Calculated properties

Task: estimate the LAK with a full core hole on r2SCAN geometries result for an O atom (neighbours Ga at 1.94 Å (which has 5 O), Zn at 2.02 Å (4 O), In at 2.11 Å (5 O), Zn at 2.27 Å (5 O)) in a-InGaZnO4 (low density, 5.53 g/cc) (quenched structure 4, no defects, broadening of 1 eV, energy axis shifted so the ZnO peak matches experiment) (remark: such values missed their lab check; a learned potential made the glass).
Answer: O K-edge absorption onset at a cross section of 0.25 Mb 531.62 eV, intensity-weighted mean energy of the O K-edge absorption (528–548 eV) 538.40 eV, photon energy of the 1st of 2 absorption maxima at the oxygen K edge 535.7 eV and absorption peak position E_peak at the O K edge (peak 2 of 2) 542.1 eV

Q: What does transition-state theory on r2SCAN+rVV10 give for the reaction O-Ru(C5H5)* + H2 → O-RuH* + CpH (co-reactant's ligand exchange; following O-H* + RuCp2 → O-Ru(C5H5)* + CpH; the grafted Ru is bonded to one O and one OH of the surface) on hydroxylated α-cristobalite SiO2(101) with 4.9 single silanols per nm² (cell cross-section 1.63 nm² parallel to the surface) (remark: this method missed its lab check on barriers; a spin crossing wasn't calculated; the products lie above the transition state)?
A: The log10 k_ads→TS (k in s⁻¹) at 300 °C is -0.6 and the log10 k_ads→TS (k in s⁻¹) at 400 °C is 1.4.

Q: What does r2SCAN+rVV10 give for the etch step (*Si)Si(OH)3 + H2O2(g) → *Si(OH) + Si(OH)4(g) (H2O2 breaking the last Si-Si back bond; once the site has reacted with 2 H2O) on hydrogen-terminated silicon (111) with one Si-H bond per top-layer atom (computational cell spanning 1.15 nm² in the surface plane) (remark: its k-points omit Γ, so the gap may be too wide; may include the relief of strain in an etched pit)?
A: The E_HOMO of the reacted slab (E_vac = 0, any gas product removed) is -5.10 eV and the E_LUMO of the reacted slab (E_vac = 0, any gas product removed) is -3.60 eV.

Q: What does r2SCAN+rVV10 give for the removal of one surface atom as H2O(g) on 4.5 HF/nm² adsorbed on hydroxylated monoclinic ZrO2(-111) with an initial bridging-OH coverage of 4.5 nm⁻² (simulation cell with a 1.33 nm² cross-section parallel to the surface) (remark: not checked against measurements; a rebuilt layer, which a real surface needn't reach; an upper bound)?
A: The energy of removal at the most favourable site found, using surface ligands where any are needed is 1.39 eV.